* the reaction Hf(N(CH3)2)* → Hf* + N(CH3)2* on Si-terminated HfSi(210) (axes b < c < a): r2SCAN+rVV10//rev-vdW-DF2 (remark: this method puts whole depositions too far uphill) reaction energy at infinite separation of the adsorbed species 1.32 eV
* perovskite-type SrTiO₃ incorporating 1 Y on the Ti sublattice and 1 H in the interstices per 4 formula units, lowest-energy configuration found, zero stress, space group P1: r2SCAN+rVV10 (remark: not checked against measurements) maximum displacement of oxygen atoms from their ideal sites 0.73 Å, average H–ligand bond length 1.005 Å, shortest H bond length 1.005 Å, effective CN of H atoms 1
* polar Pca2₁ phase of Hf₀.₅Zr₀.₅O₂ with 6.25 cat.% Ba and 12.5 cat.% Ta, zero external stress, random alloy modelled by one Hf₁₃Zr₁₃Ta₄Ba₂O₆₄ SQS: r2SCAN+rVV10 (remark: not checked against measurements) computed band-gap energy (counting any defect levels) 3.53 eV
* a-InGaZnO (In:Ga:Zn = 1:3:6), Zn atom (bonded to 4 O; 2.70 Å from the defect) at interstitial H (charge +1; as a hydroxyl; nearest metals Zn at 2.5 Å, Zn at 2.7 Å, In at 2.7 Å, Zn at 2.7 Å and Ga at 2.8 Å): DFT-r2SCAN (remark: not checked against measurements; a learned potential made the glass; includes a lasting rearrangement of the glass; without the cell's charged background, about 0.2 eV higher per unit of positive charge; with the core hole its sign may differ) initial-state Zn 1s core-level binding energy shift relative to the Zn average in the defect-free film 0.04 eV, initial-state chemical shift of the Zn 1s XPS binding energy from the same atom's defect-free value -0.10 eV
* HfZrO4 [Pc], interstitial H, polar orthorhombic phase, Hf and Zr in alternate (001) planes, charge 0, spin 1/2, about C1 symmetry, nucleus: O with 2 Zr at 2.12 to 2.29 Å and 2 Hf at 2.13 to 2.20 Å, 2.29 Å from the atom with the most spin: r2SCAN on HSE06 geometries (remark: this charge is never the stable one; in a test radical the isotropic part was over 25% off the all-electron value) ¹⁷O isotropic hyperfine coupling constant -8.99 MHz, ¹⁷O anisotropic hfi parameter (A∥ − a)/2 -3.11 MHz
* rock-salt MgO, (001) film at -2% biaxial strain, space group I4/mmm, pseudocubic axes a ≤ b, single domain at 0 K and fixed strain: DFT-PBEsol (remark: not checked against measurements; r2SCAN+rVV10 misses the rise in permittivity seen in real (Be,Mg)O films) cross-plane relative permittivity εr from the D–E chord between ±1 MV/cm 12.7, through-thickness polarization induced by a 1 MV/cm field 1.04 μC/cm2, ESD (1 MV/cm, field normal to film) 0.52 J/cm³
* AlN [P63mc], recoiling N atom, wurtzite structure, bonded to 4 Al, 192-atom cell at 0 K, kicked about 3° off [0001], 69° from pointing at a bonded neighbour, on a line that passes 0.2 Å from the Al atom 3.1 Å ahead: r2SCAN molecular dynamics (remark: not checked against measurements; from the kinematics of one head-on collision with a free atom) minimum incident H ion energy to transfer the threshold displacement energy (any surviving defect) 283 eV, minimum incident He ion energy to transfer the threshold displacement energy (any surviving defect) 102 eV, minimum incident B ion energy to transfer the threshold displacement energy (any surviving defect) 72.0 eV, minimum incident F ion energy to transfer the threshold displacement energy (any surviving defect) 72.5 eV, minimum incident Ar ion energy to transfer the threshold displacement energy (any surviving defect) 92.1 eV, minimum incident As ion energy to transfer the threshold displacement energy (any surviving defect) 133 eV
* AlMgY [#189], at the r2SCAN equilibrium geometry: HSE06 + Boltzmann transport with a constant mean free path (remark: not checked against measurements) Δρ⊥/ρ0 (orbital, averaged over three axes, Bλ = 100 T·nm) 1.7 %, Δρ⊥/ρ0 (orbital, averaged over three axes, Bλ = 1000 T·nm) 89 %, longitudinal orbital magnetoresistance Δρ/ρ at Bℓ = 100 T nm, averaged over three axes 0.45 %, longitudinal orbital magnetoresistance Δρ/ρ at Bℓ = 1000 T nm, averaged over three axes 11 %
* O₂Zr [#137], Cr_Zr: DFT-r2SCAN (remark: this charge state isn't settled) chromium Bader net charge at a total defect charge of +2 2.26 e, chromium Bader net charge at a total defect charge of +1 2.17 e, chromium Bader net charge at a total defect charge of 0 2.06 e, chromium Bader net charge at a total defect charge of -1 1.88 e, chromium Bader net charge at a total defect charge of -2 1.52 e, chromium Bader net charge at a total defect charge of -4 1.49 e
* Σ5 (310)[001] symmetric tilt grain boundary in diamond-cubic Si: DFT-r2SCAN (remark: not checked against measurements) GB energy 0.402 J/m2, ΔV/A 0.14 Å
* (100)-cut slab of B1-ZnO (Fm-3m) with 6 cationic layers and vacuum on both sides, without adsorbed species: r2SCAN+rVV10 (remark: not checked against measurements) effective coordination number in cation layer 1 from the surface, averaged over both faces 5.0, effective coordination number in cation layer 2 from the surface, averaged over both faces 6.0, effective coordination number in cation layer 3 from the surface, averaged over both faces 6.0
* β-Si₃N₄(0001) termination carrying 6.0 NH₂ + 6.0 NH per nm², surface N atom (bonded to 3 Si, and to Ru of the adsorbate; 1.1 Å below the adsorbate-free surface's top heavy atom) beside the adsorbed product of the step N-H* + RuCp2 → N-Ru(C5H5)* + CpH, 0.67 nm⁻² coverage: r2SCAN on r2SCAN+rVV10 geometries (remark: the product may have lower forms) Q_Bader of N (ground state) -2.24 e, Q_Bader of N (final state, incl. core-hole charge) -1.71 e
* product complex of the gas-phase reaction Si(CH3)2(N(CH3)2)2 + cyclo[NHSiH2NHSiH2] → Si(CH3)2(N(CH3)2)(cyclo[NSiH2NHSiH2]) + HN(CH3)2, singlet; second reactant: a molecular model of a silazane ring of two Si; surface modeled: silicon nitride: ωB97X-D3(BJ) (remark: a structure keeps a stray imaginary mode) entropy difference ΔS vs. free reactants (298 K, 1 bar) -190.4 J/(mol K)
* perovskite SrTiO3 with 1 La for Sr and 1 Al for Ti in 4 formula units, lowest arrangement found, (110) film clamped to the lattice of SrRuO3, space group P1, pseudocubic axes a ≤ b: PBEsol on r2SCAN+rVV10 geometries (remark: not checked against measurements; for one orientation of the dopants; its symmetry isn't settled) mean Born dynamical charge of titanium in the a direction 6.62 e, ⟨Z*bb⟩ of Ti 6.36 e, average dynamical effective charge of titanium in the c direction 6.44 e, mean Born dynamical charge of aluminum in the a direction 3.86 e, ⟨Z*bb⟩ of Al 3.94 e, average dynamical effective charge of aluminum in the c direction 3.99 e
* bare Ru(0001), tetrakis(tert-butoxo)hafnium adsorbed on a full inhibitor layer of acetic acid (bound by AcOH → C2H3O2* + ½ H2; 7.6 per nm²), 1.57 nm² cell: r2SCAN+rVV10 shortest H···H distance between the molecule and an inhibitor 2.19 Å, Hf height of the precursor above the pristine layer's top heavy atom 4.8 Å, net molecular charge in the adsorbed state (Bader partitioning) 0.01 e
* reaction Ti(N(CH3)2)* → Ti(CH3NCH2)* + H* on Al-terminated Al3Ti(110): rev-vdW-DF2 (remark: the barrier may be too low, as DFT didn't follow the whole path) d(C–H) at the transition state for the bond being cleaved 1.60 Å, abs(ν_imag) at the TS, rigid slab 948 1/cm, net Bader charge of the adsorbate at the transition state -0.35 e, ZPE correction to the forward barrier -0.13 eV
* gaseous Ru(PhEt)(dmbd)⁺, doublet, cation of: (2,3-dimethylbutadiene)(ethylbenzene)ruthenium: ωB97X-D3(BJ) Hirshfeld charge on Ru 0.41 e, Hirshfeld charge on the ethylbenzene ligand 0.42 e, Hirshfeld charge on the 2,3-dimethylbutadiene ligand 0.18 e, Hirshfeld spin density on Ru 0.69, Hirshfeld spin population on the ethylbenzene ligand 0.11, Hirshfeld spin population on the 2,3-dimethylbutadiene ligand 0.20
* the gas-phase dissociative electron attachment e⁻ + SF2Br → SFBr + F⁻: ωB97M-V//ωB97X-D3(BJ) (remark: not checked against measurements) thermochemical threshold at 0 K -1.27 eV
* HfB2 [P6/mmm], slip by 1/3[11-20] on (0001), between atomic planes 1.74 Å apart: DFT-r2SCAN (remark: not checked against measurements) γ_usf, relaxed parallel as well as perpendicular to the slip plane 3089 mJ/m², position of the unstable stacking fault as a fraction of the slip vector (normal and lateral relaxation) 0.37
* amorphous InGaZnO₄ quenched at 3 K/ps, Ga atom (bonded to 5 O at 1.85 to 2.22 Å), defect-free, melt-quenched sample 2: LAK on r2SCAN geometries (remark: such values missed their lab check; a learned potential made the glass) ⁷¹Ga NMR quadrupolar coupling parameter C_Q -17.7 MHz
* amorphous In-Ga oxide (In:Ga = 3:1), In atom (bonded to 6 O at 2.10 to 2.40 Å), defect-free, quenched sample 4: DFT-r2SCAN (remark: such values missed their lab check, which had only other elements; a learned potential made the glass; the sign means little, as η is near 1) C_Q(¹¹⁵In) 218 MHz, EFG tensor asymmetry 0.90
* Al₃Y [#194], 0.2 at% Al above stoichiometry: PBEsol + transition-state theory with r2SCAN vibrations (remark: the same calculation in r2SCAN missed its lab check on diffusion in compounds; a lower path may exist) Arrhenius activation energy of the c-axis mass-transport diffusion coefficient of complete formula units (not a tracer coefficient) at 300 °C 3.47 eV, log10[Df.u. (cm² s⁻¹)] for net mass transport, not tracer diffusion, at 100 °C, ∥ c -48.4, log10[Df.u. (cm² s⁻¹)] for net mass transport, not tracer diffusion, at 300 °C, ∥ c -32.0, log10[Df.u. (cm² s⁻¹)] for net mass transport, not tracer diffusion, at 400 °C, ∥ c -27.5
* amorphous In-Ga-Zn oxide (In:Ga:Zn = 1:2:1), Ga atom (bonded to 4 O at 1.82 to 1.91 Å) (the higher in coupling of 2 such), defect-free, quenched sample 1: LAK on r2SCAN geometries (remark: such values missed their lab check; a learned potential made the glass) ⁷¹Ga NMR quadrupolar coupling parameter C_Q 21.6 MHz
* pristine TiN(100), bis(ethylcyclopentadienyl)ruthenium adsorbed on a full inhibitor layer of 1-hexyne (bound by BuCCH → C6H9* + ½ H2; 5.6 per nm²), less one molecule per cell,, simulation cell cross-section 1.78 nm²: r2SCAN+rVV10 (remark: its electronic state is in doubt) shortest C–H distance between the molecule and an inhibitor (C in the molecule, H in the inhibitor) 2.75 Å, Ru height of the precursor above the pristine layer's top heavy atom 2.0 Å, net molecular charge in the adsorbed state (Bader partitioning) 0.02 e
* Ge-I, Nb_Ge: DFT-r2SCAN nearest-neighbor Nb-Ge distance (charge state +1) 2.63 Å, displacement of Nb from the lattice site in charge state +1 2.22 Å, nearest-neighbor Nb-Ge distance (charge state 0) 2.62 Å, displacement of Nb from the lattice site in charge state 0 2.24 Å, nearest-neighbor Nb-Ge distance (charge state -1) 2.61 Å, displacement of Nb from the lattice site in charge state -1 2.30 Å
* amorphous gallium-zinc oxide (1:5 Ga:Zn), Zn atom (bonded to 3 O and 1 H; to 4 O without the defect; 1.80 Å from the defect) at interstitial H (charge -1; as H on metal; nearest metals Zn at 1.6 Å, Zn at 1.8 Å, Zn at 2.6 Å, Ga at 2.9 Å and Zn at 3.2 Å): HSE06 on r2SCAN geometries (remark: such values missed their lab check; a learned potential made the glass; usually not the lowest form at this charge) QCC C_Q for Zn-67 42.7 MHz
* gas-phase reaction Al(CH2CHCH2)(N(CH3)2)2 → Al(N(CH3)2) + CH3N(CH3)CH2CHCH2: optB88-vdW//PBE0-D3(BJ) (remark: the same calculation in ωB97M-V missed its lab check on main-group barriers; the saddle lies below the separated products) enthalpy of activation at 298 K for a single step 156.1 kJ/mol
* zinc-blende AsGa, Mgᵢ, charge +2, defect conc. 1E20 cm-3, w/o free-carrier scattering: HSE06 (partly with r2SCAN force constants) + T-matrix and Boltzmann transport (remark: the same calculation in r2SCAN missed its lab check on dopants that give free carriers; the defect's scattering is probably a little low) avg. phonon-defect relaxation rate 1/τ_def (f = 0.5 THz) 0.0063 ns⁻¹, avg. phonon-defect relaxation rate 1/τ_def (f = 1 THz) 0.15 ns⁻¹, avg. phonon-defect relaxation rate 1/τ_def (f = 1.5 THz) 1.6 ns⁻¹, avg. phonon-defect relaxation rate 1/τ_def (f = 2 THz) 21 ns⁻¹, avg. phonon-defect relaxation rate 1/τ_def (f = 3 THz) 60 ns⁻¹, avg. phonon-defect relaxation rate 1/τ_def (f = 4 THz) 64 ns⁻¹
* tetragonal Hf₀.₅Zr₀.₅O₂:La,Ta (P42/nmc, 6.25% La and 6.25% Ta relative to all cations), in-plane cell vectors of the polar phase's (001) plane scaled by -2% biaxial strain, own orientation of lowest energy, one special quasi-random Hf₁₄Zr₁₄La₂Ta₂O₆₄ cell: r2SCAN+rVV10 Z*(La), mean 4.27 e, Z*(Hf), mean 5.32 e, Z*(Zr), mean 5.40 e, Z*(Ta), mean 6.09 e, Z*(O), mean -2.67 e
* m-HfO₂, Hᵢ-C_O associate, most stable configuration of each charge state: DFT-HSE06 (remark: not checked against measurements) V_rel (q = +3, EF = VBM) 6.0 Å3, defect relaxation volume in charge state +3 at EF = E_CBM 6.2 Å3, sensitivity of the defect formation energy to biaxial tensile strain in the (001) plane, charge state +3, electron chemical potential at the VBM -35 meV/%, linear coefficient of E_f(ε) for uniaxial stress in the [100] direction, ε > 0 in tension, charge state +3, εF at the VBM 64 meV/%
* pristine NiAl(110), C atom (bonded to 3 H and N; one of 6 alike) of intact adsorbed HfCp(NMe2)3, 1.08 nm⁻² coverage: r2SCAN ΔSCF on r2SCAN+rVV10 geometries (remark: not checked against measurements) initial-state part of the C 1s shift (relative to C bonded to 3 H and N in gaseous HfCp(NMe2)3, after adding the adsorbate-free surface's work function) 1.72 eV
* PdSe₂Tl₂ [#55], r²SCAN meta-GGA geometry, axes labelled b, a, c from longest to shortest: r2SCAN + spin-orbit coupling + Boltzmann transport with a constant mean free path (remark: the same calculation in r2SCAN missed its lab check; without dispersion, so weakly bound layers or chains may lie too far apart; its Fermi surface is small, so slight doping could change this greatly; it has a gap, or nearly one, in some functional, so may be no metal; so anisotropic that a polycrystal's value can lie far from the mean) apparent carrier concentration from the magnitude of the mean Hall coefficient at 295 K 0.0228 ×10²² cm⁻³, Hall mobility per nm of mean free path at 295 K 7.62 cm²/(V s)